Simulation summary

Within rev-vdW-DF2, C2Nb4SSeTe2 (Cm, monoclinic) (remark: doubtful: it includes the strain energy of another functional's geometry) is found to have a mixing energy relative to Nb2CSTe and Nb2CSeTe in the P3m1 structure of 0.778 meV atom⁻¹.